Computed values

According to r2SCAN, perovskite-type Rh3LaB has a density of states within about 0.2 eV of the Fermi level of 0.691 states/eV per atom.
According to PBEsol, trigonal ZnBeSeTe [P3m1, No. 156] has an electron effective mass of 0.21 m_e.
According to rev-vdW-DF2, tetragonal aluminum thiophosphate [P-42c, No. 112] (+3% (001) biaxial strain, out-of-plane dimension fixed) has an energy relative to the unstrained cell of 9.622 meV/atom and a mean in-plane stress, positive in tension of 2.035 GPa.
According to HSE06@PBE, a freestanding sheet of Mo2SSe3 (in-plane ε_xx = ε_yy = +2.25%) has a calculated band gap of 1.92 eV.
At the SevenNet-l3i5 (machine-learned potential) level, TiRu2Ag [Fm-3m] shows a lowest optical phonon at the zone centre (negative if imaginary) of -93.88 cm⁻¹.
According to WC, TaMoS2Se2 [P3m1] (+3% biaxial strain in the (0001) plane) (remark: doubtful: the average over energy may be far from the value at the Fermi level itself, and can even change the other way) has a density of states within about 0.4 eV of the Fermi level of 0.376 states/eV per atom.
At the GFN1-xTB (tight binding) level, B4P3N [P-43m] shows a bulk modulus of 196 GPa.
At the PBE+U level, tetragonal Zn2Ni4K2O7 [P42/mnm, No. 136] shows a formation energy of -1.34 eV/atom.
According to GFN1-xTB (tight binding), orthorhombic Sn3Ge3Si4 [Imm2, No. 44] (under uniaxial strain of -0.75% in the [010] direction) has a volume of 25.5 Å³/atom.
At the MACE-MPA-0 (machine-learned potential) level, orthorhombic PdPtSi2 [Pmn21, No. 31] (under uniaxial strain of -0.5% in the [100] direction) shows an energy relative to the unstrained cell of 0.113 meV/atom and a uniaxial stress, positive in tension of -0.487 GPa.
At the PBE level, TaVMoC2 [R3m] shows a density of 10.10 g/cm³, a mean distance to the nearest neighbour of 2.118 Å, a lattice constant a of 3.056 Å, a lattice constant c of 21.46 Å and a mean distance from the Ta site to its 3 nearest neighbours of 2.151 Å.
According to PBEsol, rhombohedral TaGe2Sb [R3m, No. 160] has a volume of 20.2 Å³/atom.
According to GLLB-SC, LiNbO3-type lithium tantalate (+1.2% equibiaxial strain in (0001)) (remark: doubtful) has a hole mass (harmonic mean over directions) of 2.455 m_e.
According to WC, monoclinic HgCd2MgTe4 [Cm, No. 8] (under uniaxial strain of -2.4% in the [001] direction) has an electron effective mass of 0.07 m_e.
At the PBE level, orthorhombic NiCo3Si8 [Cmmm, No. 65] (at 4 gigapascals) shows a calculated band gap of 0.00 eV.
At the PBE level, rhombohedral TlAuO2 [R-3m, No. 166] shows a density of states within about 0.2 eV of the Fermi level of 0.318 states/eV per atom and a mean Fermi velocity of 3.214 10⁵ m/s.